Simulation summary

We ran r2SCAN+rVV10 on KCdPu2Br8 in P2/m and found that its calculated full band gap of the gapped spin channel is 3.89 eV. We ran r2SCAN+U on CsMnF4 in P4/n and found that its elastic constant C16 is 2.5 GPa. We ran DFT-HSE06 on C₁₆H₁₇N₃O₂ in P1̄, triclinic and found that its calculated energy gap is 4.89 eV. When Mn2WGa in Fm-3m is calculated with DFT-r2SCAN, the Mn spin moment magnitude (with SOC) is 3.25 Bohr magnetons, the W spin moment magnitude (with SOC) is 0.91 Bohr magnetons and the net μ_spin (SOC) is 5.29 μB per formula unit.